| crystal | symmetry | system | method | remark | result |
|---|---|---|---|---|---|
| CaTiGe$_{2}$O$_{7}$ | No. 5 | under biaxial strain of +1% in the (001) plane, other dimensions fixed | GGA-PBEsol | - | strain energy per atom 1.907 meV atom⁻¹; average in-plane stress (σ$_{xx}$ + σ$_{yy}$)/2 (tensile > 0) 2.818 GPa |
| rocksalt rubidium fluoride | - | [110] axis strained uniaxially by -2% | PET-OMat-S+D3(BJ) (machine-learned potential) | - | strain energy per atom 0.952 meV atom⁻¹; applied uniaxial stress (σ > 0 for tension) -0.651 GPa |
| La326 | No. 139 | +2.4% equibiaxial strain in (001) | GGA-PBEsol | - | strain energy per atom 15.54 meV atom⁻¹; average in-plane stress (σ$_{xx}$ + σ$_{yy}$)/2 (tensile > 0) 7.509 GPa |
| K$_{6}$AsBi | No. 187 | under biaxial strain of +1% in the (10$\bar{1}$0) plane, other dimensions fixed | WC | - | strain energy per atom 0.822 meV atom⁻¹; average in-plane stress (σ$_{xx}$ + σ$_{yy}$)/2 (tensile > 0) 0.310 GPa |
| MoNiAg$_{2}$Al$_{6}$ | No. 38 | [100] axis strained uniaxially by -1% | EAM (force field) | doubtful: it relaxed to a cell whose proportions differ from the given one's by over 8% | strain energy per atom 0.423 meV atom⁻¹; applied uniaxial stress (σ > 0 for tension) -0.798 GPa |
| GaAl2P3 | P3m1 | +1.6% uniaxial strain along [0001] | PBEsol+D3(BJ) | - | strain energy per atom 2.355 meV atom⁻¹; applied uniaxial stress (σ > 0 for tension) 2.406 GPa |
| MgBi2O6 | P42/mnm | +2% biaxial strain in the (001) plane | MACE-MPA-0 (machine-learned potential) | - | strain energy per atom 5.744 meV atom⁻¹; average in-plane stress (σ$_{xx}$ + σ$_{yy}$)/2 (tensile > 0) 3.335 GPa |
| CaZnSiGeN$_{4}$ | No. 82 | +1% equibiaxial strain in (001) | GGA-PBEsol | - | strain energy per atom 0.797 meV atom⁻¹; average in-plane stress (σ$_{xx}$ + σ$_{yy}$)/2 (tensile > 0) 1.055 GPa |
| wurtzite MgSe | P63mc | -2.25% uniaxial strain along [1-100] | GGA-PBEsol | - | strain energy per atom 1.667 meV atom⁻¹; applied uniaxial stress (σ > 0 for tension) -0.882 GPa |
| Zr$_{4}$In$_{2}$AlGa | No. 65 | +2% equibiaxial strain in (001) | PET-OMat-S (machine-learned potential) | - | strain energy per atom 7.750 meV atom⁻¹; average in-plane stress (σ$_{xx}$ + σ$_{yy}$)/2 (tensile > 0) 2.932 GPa |
| Bi2O3 | P-421c | +0.5% uniaxial strain along [110] | r²SCAN | - | strain energy per atom 0.016 meV atom⁻¹; applied uniaxial stress (σ > 0 for tension) 0.376 GPa |
| PbGe7SeTe7 | Cm | -4.5% uniaxial strain along [100], other dimensions held | SevenNet-0 (machine-learned potential) | - | strain energy per atom 5.392 meV atom⁻¹; applied uniaxial stress (σ > 0 for tension) -1.461 GPa |